At the r²SCAN+U+rVV10 level, CoAg<sub>2</sub>Cl<sub>4</sub> (space group I-42m, No. 121) shows a ⟨V<sub>Bader</sub>⟩(Ag) of 20.7 Å^3, a ⟨V<sub>Bader</sub>⟩(Co) of 13.2 Å^3 and a ⟨V<sub>Bader</sub>⟩(Cl) of 27.9 Å^3. At the r2SCAN level, La<sub>2</sub>Ge<sub>9</sub> (space group Pmmn, No. 59) shows a ⟨V<sub>Bader</sub>⟩(La) of 22.5 Å^3 and a ⟨V<sub>Bader</sub>⟩(Ge) of 22.4 Å^3. According to r2SCAN, In<sub>5</sub>S<sub>5</sub>Br (space group Pmn2<sub>1</sub>, No. 31) has a ⟨V<sub>Bader</sub>⟩(In) of 20.4 Å^3, a ⟨V<sub>Bader</sub>⟩(S) of 27.9 Å^3 and a ⟨V<sub>Bader</sub>⟩(Br) of 31.8 Å^3. According to r2SCAN, AuPd<sub>3</sub>Ta (space group C2/m, No. 12) has a ⟨V<sub>Bader</sub>⟩(Ta) of 12.8 Å^3, a ⟨V<sub>Bader</sub>⟩(Pd) of 16.1 Å^3 and a ⟨V<sub>Bader</sub>⟩(Au) of 19.0 Å^3. At the r2SCAN level, In<sub>2</sub>Mg<sub>6</sub>La (space group P4/mmm, No. 123) shows a ⟨V<sub>Bader</sub>⟩(La) of 27.2 Å^3, a ⟨V<sub>Bader</sub>⟩(Mg) of 17.8 Å^3 and a ⟨V<sub>Bader</sub>⟩(In) of 45.4 Å^3. According to r²SCAN+rVV10, BiZr (space group P4/nmm, No. 129) has a ⟨V<sub>Bader</sub>⟩(Zr) of 18.1 Å^3 and a ⟨V<sub>Bader</sub>⟩(Bi) of 32.7 Å^3. According to r2SCAN, Zn<sub>3</sub>Ru<sub>2</sub>La<sub>2</sub> (space group C2/m, No. 12) has a ⟨V<sub>Bader</sub>⟩(La) of 22.7 Å^3, a ⟨V<sub>Bader</sub>⟩(Ru) of 22.0 Å^3 and a ⟨V<sub>Bader</sub>⟩(Zn) of 17.1 Å^3. At the r2SCAN level, TaNbCrMn (space group P4mm) shows a ⟨V<sub>Bader</sub>⟩(Ta) of 15.5 Å^3, a ⟨V<sub>Bader</sub>⟩(Nb) of 14.9 Å^3, a ⟨V<sub>Bader</sub>⟩(Cr) of 13.4 Å^3 and a ⟨V<sub>Bader</sub>⟩(Mn) of 14.2 Å^3. At the r²SCAN+rVV10 level, Pb2LaAgS4 (space group Cmcm) shows a ⟨V<sub>Bader</sub>⟩(Ag) of 19.6 Å^3, a ⟨V<sub>Bader</sub>⟩(Pb) of 23.6 Å^3, a ⟨V<sub>Bader</sub>⟩(La) of 21.9 Å^3 and a ⟨V<sub>Bader</sub>⟩(S) of 27.5 Å^3. At the r²SCAN+rVV10 level, K2LiNp2S6 (space group C2/m) shows a ⟨V<sub>Bader</sub>⟩(K) of 21.7 Å^3, a ⟨V<sub>Bader</sub>⟩(Li) of 4.1 Å^3, a ⟨V<sub>Bader</sub>⟩(Np) of 18.6 Å^3 and a ⟨V<sub>Bader</sub>⟩(S) of 34.0 Å^3. At the r²SCAN+U level, Cu<sub>2</sub>AgGeF<sub>8</sub> (space group P-1, No. 2) shows a ⟨V<sub>Bader</sub>⟩(Ag) of 20.4 Å^3, a ⟨V<sub>Bader</sub>⟩(Cu) of 11.9 Å^3, a ⟨V<sub>Bader</sub>⟩(Ge) of 5.5 Å^3 and a ⟨V<sub>Bader</sub>⟩(F) of 13.4 Å^3. At the r2SCAN level, Pb<sub>2</sub>Zr<sub>6</sub>O (space group P4/mnc, No. 128) shows a ⟨V<sub>Bader</sub>⟩(Zr) of 18.7 Å^3, a ⟨V<sub>Bader</sub>⟩(Pb) of 30.7 Å^3 and a ⟨V<sub>Bader</sub>⟩(O) of 10.8 Å^3. At the r2SCAN level, Cu<sub>3</sub>YBa<sub>6</sub>O<sub>11</sub> (space group Cm, No. 8) shows a ⟨V<sub>Bader</sub>⟩(Ba) of 24.1 Å^3, a ⟨V<sub>Bader</sub>⟩(Y) of 11.5 Å^3, a ⟨V<sub>Bader</sub>⟩(Cu) of 13.4 Å^3 and a ⟨V<sub>Bader</sub>⟩(O) of 14.4 Å^3. According to r2SCAN, Cr5Te6Se2 (space group C2/m) has a ⟨V<sub>Bader</sub>⟩(Cr) of 11.9 Å^3, a ⟨V<sub>Bader</sub>⟩(Te) of 34.1 Å^3 and a ⟨V<sub>Bader</sub>⟩(Se) of 29.9 Å^3. According to r²SCAN+rVV10, Cs2SiOSe2 (space group C2/m) has a ⟨V<sub>Bader</sub>⟩(Cs) of 40.0 Å^3, a ⟨V<sub>Bader</sub>⟩(Si) of 5.6 Å^3, a ⟨V<sub>Bader</sub>⟩(O) of 20.0 Å^3 and a ⟨V<sub>Bader</sub>⟩(Se) of 44.3 Å^3. At the r2SCAN level, Ga<sub>4</sub>Mg<sub>8</sub>Ca (space group I4/mmm, No. 139) shows a ⟨V<sub>Bader</sub>⟩(Ca) of 16.7 Å^3, a ⟨V<sub>Bader</sub>⟩(Mg) of 10.2 Å^3 and a ⟨V<sub>Bader</sub>⟩(Ga) of 40.8 Å^3. According to r²SCAN+rVV10, GaLa<sub>8</sub>Sb<sub>5</sub> (space group I-4, No. 82) has a ⟨V<sub>Bader</sub>⟩(La) of 25.8 Å^3, a ⟨V<sub>Bader</sub>⟩(Ga) of 35.9 Å^3 and a ⟨V<sub>Bader</sub>⟩(Sb) of 41.3 Å^3. At the r2SCAN level, VRuRhGa (space group P4mm) shows a ⟨V<sub>Bader</sub>⟩(V) of 9.3 Å^3, a ⟨V<sub>Bader</sub>⟩(Ru) of 16.8 Å^3, a ⟨V<sub>Bader</sub>⟩(Rh) of 16.9 Å^3 and a ⟨V<sub>Bader</sub>⟩(Ga) of 11.1 Å^3. According to r²SCAN+rVV10, C18H19N (space group C2) has a ⟨V<sub>Bader</sub>⟩(C) of 9.9 Å^3, a ⟨V<sub>Bader</sub>⟩(H) of 6.7 Å^3 and a ⟨V<sub>Bader</sub>⟩(N) of 15.5 Å^3. At the r²SCAN+U+rVV10 level, NiH<sub>10</sub>P<sub>4</sub>O<sub>16</sub> (space group P-1, No. 2) shows a ⟨V<sub>Bader</sub>⟩(Ni) of 8.8 Å^3, a ⟨V<sub>Bader</sub>⟩(H) of 1.4 Å^3, a ⟨V<sub>Bader</sub>⟩(P) of 2.8 Å^3 and a ⟨V<sub>Bader</sub>⟩(O) of 15.8 Å^3. According to r2SCAN, Al<sub>2</sub>Zn<sub>9</sub>Sc<sub>3</sub> (space group Immm, No. 71) has a ⟨V<sub>Bader</sub>⟩(Sc) of 12.2 Å^3, a ⟨V<sub>Bader</sub>⟩(Zn) of 18.3 Å^3 and a ⟨V<sub>Bader</sub>⟩(Al) of 12.8 Å^3. At the r2SCAN level, CdZnO2 (space group Cm) shows a ⟨V<sub>Bader</sub>⟩(Cd) of 14.6 Å^3, a ⟨V<sub>Bader</sub>⟩(Zn) of 10.6 Å^3 and a ⟨V<sub>Bader</sub>⟩(O) of 12.7 Å^3. According to r2SCAN, Er3SiO4(SeO3)2F (space group Pnna) has a ⟨V<sub>Bader</sub>⟩(Er) of 12.4 Å^3, a ⟨V<sub>Bader</sub>⟩(Si) of 2.9 Å^3, a ⟨V<sub>Bader</sub>⟩(Se) of 14.3 Å^3, a ⟨V<sub>Bader</sub>⟩(O) of 14.5 Å^3 and a ⟨V<sub>Bader</sub>⟩(F) of 14.2 Å^3. According to r²SCAN+U, Cr<sub>3</sub>Fe<sub>2</sub>O<sub>12</sub> (space group P2<sub>1</sub>/c, No. 14) has a ⟨V<sub>Bader</sub>⟩(Fe) of 7.5 Å^3, a ⟨V<sub>Bader</sub>⟩(Cr) of 7.3 Å^3 and a ⟨V<sub>Bader</sub>⟩(O) of 16.6 Å^3. According to r2SCAN, Ag5Zn2Ga5 (space group C2/m) has a ⟨V<sub>Bader</sub>⟩(Ag) of 18.5 Å^3, a ⟨V<sub>Bader</sub>⟩(Zn) of 15.6 Å^3 and a ⟨V<sub>Bader</sub>⟩(Ga) of 17.2 Å^3. At the r²SCAN+rVV10 level, PuI<sub>2</sub>Br<sub>6</sub> (space group C2/c, No. 15) shows a ⟨V<sub>Bader</sub>⟩(Pu) of 19.8 Å^3, a ⟨V<sub>Bader</sub>⟩(I) of 42.4 Å^3 and a ⟨V<sub>Bader</sub>⟩(Br) of 38.7 Å^3. At the r2SCAN level, Ga<sub>2</sub>Eu (space group P6/mmm, No. 191) shows a ⟨V<sub>Bader</sub>⟩(Eu) of 21.7 Å^3 and a ⟨V<sub>Bader</sub>⟩(Ga) of 24.8 Å^3. At the r²SCAN+rVV10 level, Bi<sub>2</sub>GaLa (space group P6/mmm, No. 191) shows a ⟨V<sub>Bader</sub>⟩(La) of 24.0 Å^3, a ⟨V<sub>Bader</sub>⟩(Ga) of 20.3 Å^3 and a ⟨V<sub>Bader</sub>⟩(Bi) of 36.3 Å^3. At the r2SCAN level, Ba2Pd6AgGe (space group C2/m) shows a ⟨V<sub>Bader</sub>⟩(Ba) of 26.4 Å^3, a ⟨V<sub>Bader</sub>⟩(Pd) of 21.7 Å^3, a ⟨V<sub>Bader</sub>⟩(Ag) of 22.4 Å^3 and a ⟨V<sub>Bader</sub>⟩(Ge) of 16.7 Å^3. At the r2SCAN level, Pa<sub>2</sub>BaRb<sub>2</sub>O<sub>7</sub> (space group I4/mmm, No. 139) shows a ⟨V<sub>Bader</sub>⟩(Rb) of 27.1 Å^3, a ⟨V<sub>Bader</sub>⟩(Ba) of 23.6 Å^3, a ⟨V<sub>Bader</sub>⟩(Pa) of 15.7 Å^3 and a ⟨V<sub>Bader</sub>⟩(O) of 16.4 Å^3. According to r2SCAN, IrPaCsO<sub>6</sub> (space group Imma, No. 74) has a ⟨V<sub>Bader</sub>⟩(Cs) of 39.2 Å^3, a ⟨V<sub>Bader</sub>⟩(Pa) of 15.8 Å^3, a ⟨V<sub>Bader</sub>⟩(Ir) of 10.5 Å^3 and a ⟨V<sub>Bader</sub>⟩(O) of 15.3 Å^3. At the r2SCAN level, ScAsSe (space group I4/mmm) shows a ⟨V<sub>Bader</sub>⟩(Sc) of 10.9 Å^3, a ⟨V<sub>Bader</sub>⟩(As) of 21.7 Å^3 and a ⟨V<sub>Bader</sub>⟩(Se) of 26.5 Å^3.